{"compound": "Si dangling bond back-bonded to two C and one O near the SiO2/3C-SiC(001) interface", "system": "0.8 Å into the 3C-SiC from interface 1, total charge +1, reaction: Si-H + H in a bond of the channel → bare Si + H2", "method": "DFT-r2SCAN", "remark": "one path at one site in one model; the bonds that change differ from those named; the same calculation in HSE06 missed its lab check", "reaction energy (final less initial state) [eV]": 0.05}
{"compound": "a Ge dangling bond (backed by two Si and one Ge) near the interface of SiO2 on relaxed Si0.5Ge0.5(001)", "system": "0.5 Å into the Si0.5Ge0.5 from interface 2, total charge 0, reaction: Ge• + HCl → Ge-Cl + H", "method": "RPBE", "remark": "one path at one site in one model; the released atom ends up bonded, not free; not checked against measurements", "reaction energy (final less initial state) [eV]": -0.73}
{"compound": "missing O atom near the interface of noncrystalline SiO2 with the β-Ga2O3(-201) surface", "system": "0.4 Å into the amorphous SiO2 from interface 1, total charge +1, reaction: H in the O vacancy → the vacancy + H on a nearby anion", "method": "DFT-r2SCAN", "remark": "one path at one site in one model; an end point may not be fully relaxed; the path dips below its start; the products have a lower arrangement; not checked against measurements", "reaction energy (final less initial state) [eV]": 2.55}
{"compound": "SiO2 on Si(001)", "system": "Si dangling bond (backed by three Si, a centre of the Pb family) near the interface, 0.9 Å into the Si from interface 1, total charge 0, reaction: Si-F + H2O → Si-OH + HF", "method": "HISS", "remark": "one path at one site in one model; the reactants have a lower arrangement; the products have a lower arrangement; not checked against measurements", "reaction energy (final less initial state) [eV]": 0.07}
{"compound": "near-interface O vacancy in the La-doped HfO2/SiO2/Si(001) gate stack", "system": "1.8 Å into the amorphous HfO2 from interface 2, the first interface of SiO2 with HfO2, total charge 0, reaction: among the atoms of the O vacancy + H2, a step that breaks La-H, Hf-H and Hf-H and forms La-H, Hf-H and Hf-H", "method": "DFT-r2SCAN", "remark": "one path at one site in one model; not checked against measurements", "reaction energy (final less initial state) [eV]": 0.00}
{"compound": "near-interface N dangling bond back-bonded to two Si for Si3N4 on polar Al0.25Ga0.75N faces", "system": "4.8 Å into the amorphous Si3N4 from interface 2, the N face, (000-1), of Al0.25Ga0.75N against Si3N4, total charge 0, reaction: N-H + H′2 → N-H′ + HH′", "method": "HISS", "remark": "one path at one site in one model; not checked against measurements", "reaction energy (final less initial state) [eV]": 0.00}
{"compound": "As dangling-bond centre with one As, one Ga and one In neighbour near the interface of Al2O3 and As-terminated In0.5Ga0.5As(001)", "system": "1.4 Å into the In0.5Ga0.5As from interface 2, the lower As-terminated (001) face of In0.5Ga0.5As against Al2O3, total charge 0, reaction: among the atoms of As-H + HCl, a step that breaks As-H, As-H and Ga-As and forms As-As and H-H", "method": "RPBE", "remark": "one path at one site in one model; not checked against measurements", "reaction energy (final less initial state) [eV]": 0.73}
{"compound": "•Ge≡Ge3 defect near the SiO2/Ge(001) interface", "system": "1.1 Å into the Ge from interface 2, total charge 0, reaction: Ge• + HF → Ge-F + H", "method": "r2SCAN+rVV10", "remark": "one path at one site in one model; not checked against measurements", "reaction energy (final less initial state) [eV]": 1.81}